Calculated properties

compound; symmetry; case; method; remark; calculated band gap [eV]; experiment
W2MoS2Se2Te2; P3m1; (0001) biaxial strain, ε = +1.5%; DFT-r2SCAN; doubtful: so small a gap may close between the k-points; 0.04; -
CaTa2O6 (calcium metatantalate); P4/mmm; -; r2SCAN0; -; 4.62; CaTa2O6 (phase not stated): band gap = 4.0 eV
Zr2Au4Ga3; C2/m; -; AM05; -; 0.00; -
Mn4NiAl5; P4/mmm; -; AM05; -; 0.00; -
As2Sb2S3Te3; P2/m; -; HSE06+D3(BJ); -; 0.00; -
LuHI2; P6_3/mmc; +0.8% [11-20] uniaxial strain; r2SCAN+D3(BJ); -; 3.19; -
H4CrNBr3; P6_3; -; DFT-HSE06; -; 0.00; -
TaWCr2C4; C2/m; -; DFT-HSE06; -; 0.00; -